YBiIn2O6 (P21/m) by r2SCAN+rVV10 -> net magnetization 0.00 Bohr magnetons per atom
Ba<sub>3</sub>Nb<sub>2</sub>Mo<sub>2</sub>O<sub>12</sub> (I-42d) by GGA-PBEsol -> net magnetization 0.00 Bohr magnetons per atom
Rh<sub>5</sub>(BF<sub>4</sub>)F<sub>14</sub> (P-1) by r²SCAN -> net magnetization 0.00 Bohr magnetons per atom
GaPO<sub>4</sub> (P-43m) by r²SCAN -> net magnetization 0.00 Bohr magnetons per atom